Calculated properties

r2SCAN+rVV10 gives the rutile polymorph of TiO<sub>2</sub> ((001) film coherently strained to SnO<sub>2</sub>, space group I-4, ideal rutile axes with a ≤ b) (remark: not checked against measurements) a lattice parameter a of 4.747 Å, a unit-cell dimension b of 4.747 Å, a unit cell parameter c of 2.903 Å and a cell volume per formula unit of 32.71 Å^3.

PBEsol on HSE06 geometries gives an O vacancy (charge 0; 0.4 Å into the orthorhombic Hf0.5Zr0.5O2 from the interface; nearest its centre are Zr at 1.8 Å, Hf at 1.9 Å and O at 2.6 Å) in a stack of orthorhombic Hf0.5Zr0.5O2(100) on amorphous SiO2 (remark: atoms' shifts narrowly missed their lab check; one small model of the interface; the alloy is an ordered stand-in) an initial-state shift in the 1s binding energy of one oxygen atom caused by the defect centered 3.1 Å away of 0.07 eV, a defect-induced O 1s XPS binding energy shift in the initial-state approximation for the one atom of the lower-valued of 2 types located 3.2 Å from the center of the defect of -0.04 eV, a defect-induced chemical shift of the oxygen 1s binding energy (initial state, one atom, higher-valued of 2 environments at 3.2 Å from the defect centre) of 0.06 eV, an initial-state shift in the 3d binding energy of one zirconium atom caused by the defect centered 3.4 Å away of -0.05 eV, a defect-induced O 1s XPS binding energy shift in the initial-state approximation for the one atom of the lower-valued of 2 types located 3.5 Å from the center of the defect of -0.10 eV and a defect-induced chemical shift of the oxygen 1s binding energy (initial state, one atom, higher-valued of 2 environments at 3.5 Å from the defect centre) of 0.06 eV.

transition-state theory on optB88-vdW//r2SCAN+rVV10 predicts that the reaction Mo(NtBu)2(NMe2)2 → Mo(NtBu)(NMe2)2* + NtBu* (Mo(NtBu)2(NMe2)2 = bis(tert-butylimido)bis(dimethylamido)molybdenum) at a full inhibitor layer of butanethiol (bound by BuSH → C4H9* + S* + ½ H2; 2.7 per nm²) on bare W(110) (1.48 nm² cell, gas at 10 Pa) (remark: not checked against measurements; from a constrained structure, not a true saddle; the inhibitors move aside, over an unknown barrier; with estimated vibrations) has a base-10 logarithm of the unimolecular rate constant from the adsorbed state in s⁻¹ at 250 °C of -10.7.

r2SCAN on r2SCAN+rVV10 geometries gives a proton bound to O at the 180° domain wall on (100) in polar orthorhombic (Pca21) HfO2 (with the tetragonal pattern kept and the polar layers in register, charge +1, defect at (0.25, 0.75, 0.25) of the non-polar parent's cell, 3-fold O site, one defect per 51 Å² of wall) (remark: not checked against measurements; uncorrected for its images' field, which can attract the wall) a magnitude of the defect energy difference between the two domains of 0.006 eV.